Within r2SCAN, a gold atom occupying a platinum lattice site ($\mathrm{Au_{Pt}}$) in Ni$_2$PtZr$_2$ (space group P4/mbm) (1-in-6 replacement) is found to have a unit-cell parameter a of 6.938 Å, a lattice constant c of 3.286 Å, a ⟨d$_{NN}$⟩ (dopant site, 14-fold coordination) of 3.015 Å and a change in average atomic volume of 0.587 %.

AuNi$_8$ (space group I4/mmm) was studied in PBEsol, where its unit-cell parameter a equals 7.536 Å and its lattice constant c equals 3.533 Å.

Within r2SCAN, a copper atom occupying a platinum lattice site ($\mathrm{Cu_{Pt}}$) in Cr3Si-type PtTa$_3$ (1-in-8 replacement) is found to have a unit-cell parameter a of 5.155 Å, a ⟨d$_{NN}$⟩ (dopant site, 12-fold coordination) of 2.844 Å and a change in average atomic volume of -0.489 %.

Within r2SCAN, Ca substituting for Ba in Ba3MnN3 (space group P63/m) (1 in 12) is found to have a unit-cell parameter a of 8.210 Å, a lattice constant c of 5.413 Å, a ⟨d$_{NN}$⟩ (dopant site, 4-fold coordination) of 2.527 Å and a change in average atomic volume of -0.880 %.

AlNiY$_2$ (space group P4/mmm) was studied in r2SCAN, where its unit-cell parameter a equals 3.443 Å, its lattice constant c equals 7.216 Å, its crystallographic density D$_x$ equals 5.116 g/cm^3, its mean NN distance equals 2.982 Å and its average distance between Al and its 14 nearest neighbours equals 3.291 Å.

A silicon atom occupying a carbon lattice site ($\mathrm{Si_{C}}$) in Mn$_{23}$C$_6$ (space group Fm-3m) (1-in-6 replacement) was studied in PBEsol (remark: doubtful), where its unit-cell parameter a equals 10.36 Å, its ⟨d$_{NN}$⟩ (dopant site, 8-fold coordination) equals 2.223 Å and its change in average atomic volume equals 3.607 %.

A zinc atom occupying an indium lattice site ($\mathrm{Zn_{In}}$) in InV$_4$C$_2$Sb (space group P-6m2) (1-in-4 replacement) was studied in r2SCAN, where its unit-cell parameter a equals 3.094 Å, its lattice constant c equals 12.79 Å, its ⟨d$_{NN}$⟩ (dopant site, 12-fold coordination) equals 2.985 Å and its change in average atomic volume equals -1.621 %.

CuHf$_6$Te$_2$ (space group P-62m) was studied in r2SCAN, where its unit-cell parameter a equals 7.546 Å, its lattice constant c equals 3.767 Å, its crystallographic density D$_x$ equals 12.42 g/cm^3, its mean NN distance equals 2.801 Å and its min. internuclear distance equals 2.606 Å.